[r2SCAN+U] rutile manganese(IV) oxide: shear modulus = 118 GPa, Young's modulus = 305 GPa
[r2SCAN+U] monoclinic HfTi₂O₅ (hafnium titanium oxide) (space group P2₁): volume = 12.8 Å³/atom
[DFT (r2SCAN)] Mn2ZnGa (space group P4/mmm): lead of parallel spins over the best other order = -36 meV per magnetic atom
[DFT (r2SCAN)] Ba9B60O20 (space group P21): bulk modulus = 151 GPa
[DFT (r2SCAN)] orthorhombic Mg₂(CH₂O₂N)(BO₃) (space group Ama2): net moment = 0.00 μB/atom
[hybrid DFT (HSE06)] trigonal BeAl₂As₂Te (space group P3m1): calculated least direct gap = 2.77 eV
[DFT (r2SCAN)] orthorhombic CrGe₃ (chromium germanide) (space group Pmma), no spin: density = 5.59 g/cm³, cohesive energy = 3.59 eV/atom, states at Fermi level = 0.332 per eV per atom
[r2SCAN+U+rVV10] triclinic FeTa₃O₆F₆ (space group P-1): net moment = 0.00 μB/atom
[DFT (r2SCAN)] hexagonal Ta-Rh-Zn compound TaRhZn (space group P-62m), no spin: density = 12.92 g/cm³, cohesive energy = 5.36 eV/atom, states at Fermi level = 0.823 per eV per atom
[DFT (r2SCAN)] rhombohedral FrDy₂AlO₅ (francium dysprosium aluminum oxide) (space group R32): energy of formation = -3.31 eV/atom
[DFT (r2SCAN)] cubic W₃Mn₂C (tungsten manganese carbide) (space group P4₁32): density = 14.04 g/cm³, energy above competing phases = 82 meV/atom, cohesive energy = 6.31 eV/atom, states at Fermi level = 0.57 per eV per atom
[r2SCAN+rVV10] triclinic CrSiTeO₇ (space group P-1): volume = 12.4 Å³/atom
[r2SCAN+DMFT at 600 K with a fixed double counting, paramagnetic] orthorhombic Mn-Co-Ga compound MnCo₂Ga₄ (space group Cmmm), double counting: fixed, kelvin: 600: paramagnet's gap by DMFT = 0.0 eV, paramagnet's largest lasting local moment along one axis by DMFT = 2.31 μB, largest instantaneous local moment along one axis by DMFT = 2.83 μB
[r2SCAN+rVV10] monoclinic NiRh₂Sb₃ (nickel rhodium antimonide) (space group C2/m): density = 9.49 g/cm³, energy above competing phases = 14 meV/atom, cohesive energy = 4.59 eV/atom, states at Fermi level = 0.50 per eV per atom
[r2SCAN+U] monoclinic MnGa₃O₆ (manganese gallium oxide) (space group C2/c): largest atomic moment = 3.89 μB, magnetisation = 0.00 T, lead of parallel spins over the best other order = -4 meV per magnetic atom
[DFT (r2SCAN)] tetragonal Pd-Pt-Cu-Hg compound Pd₂PtCuHg₂ (space group P4mm), (102)-oriented surface: surface energy = 1.18 J/m2
[DFT (r2SCAN)] orthorhombic Y-Mg-Cu compound YMgCu₄ (space group Cmmm), (130)-oriented surface: surface energy = 1.34 J/m2
[r2SCAN+U] LiYVO4 (space group Pbcm): energy of formation = -3.01 eV/atom
[r2SCAN+rVV10] chalcopyrite MgSiN2 (space group I-42d): energy of formation = -1.39 eV/atom
[the RPA on formation and cohesion (on r2SCAN's orbitals)] Sc3N (space group R-3m): formation energy by the RPA = -0.99 eV per atom, cohesive energy by the RPA = 5.14 eV per atom
[r2SCAN+U] Ba11Fe6O8(AsO4)8 (space group C2/m): volume = 16.2 Å³/atom
[DFT (r2SCAN)] orthorhombic SrAgNbO₄ (strontium silver niobium oxide) (space group Cccm): density = 5.48 g/cm³, energy above competing phases = 42 meV/atom, cohesive energy = 5.71 eV/atom
[r2SCAN+DMFT at 600 K with a fixed double counting] hexagonal Zr-Mn-Ga compound Zr₂Mn₃Ga (space group P6₃/mmc), double counting: fixed, bands: r2scan, kelvin: 600: magnetic ions' share of the states at the poorer edge of the gap by DMFT, taken as 0 if there is no gap or a wide band sets it = 0.00 %
[DFT (r2SCAN)] FeV(BO3)2 (space group R-3), start: r²SCAN: band gap of the r2SCAN run from which G0W0 starts = 0.34 eV
[r2SCAN+rVV10] rhombohedral Ge₂Te (space group R-3m): density = 5.84 g/cm³, energy above competing phases = 93 meV/atom, cohesive energy = 3.50 eV/atom, states at Fermi level = 0.33 per eV per atom
[r2SCAN+rVV10] rhombohedral NbCo₂As₃ (niobium cobalt arsenide) (space group R-3m): density = 8.01 g/cm³, energy above competing phases = 190 meV/atom, cohesive energy = 4.56 eV/atom, states at Fermi level = 0.68 per eV per atom
[DFT (r2SCAN)] orthorhombic ZrNb₂N₄ (zirconium niobium nitride) (space group Pbcn), no spin: density = 6.45 g/cm³, cohesive energy = 6.68 eV/atom, states at Fermi level = 0.582 per eV per atom
[r2SCAN+rVV10] triclinic La₂SiN₂S₂ (space group P-1): energy of formation = -1.95 eV/atom
[r2SCAN+U] trigonal Mn₂IrO₆ (manganese iridium oxide) (space group P-31m): largest atomic moment = 2.64 μB, magnetisation = 0.68 T, size of the spin polarisation at Fermi level = 100 %, lead of parallel spins over the best other order = 5 meV per magnetic atom
[r2SCAN+U] monoclinic CaV₅O₇ (calcium vanadium oxide) (space group P2₁): lead of the best altermagnetic order over the best other = -71.0 meV per magnetic atom
[DFT (r2SCAN)] cubic TcFeRuSi (technetium iron ruthenium silicide) (space group F-43m): net moment = 0.00 μB/atom
[r2SCAN+DMFT at 600 K with a fixed double counting, paramagnetic] hexagonal Li₂NiN (lithium nickel nitride) (space group P6/mmm), double counting: fixed, bands: r2scan, kelvin: 600: paramagnet's gap by DMFT = 0.0 eV, paramagnet's largest lasting local moment along one axis by DMFT = 0.21 μB, largest instantaneous local moment along one axis by DMFT = 1.07 μB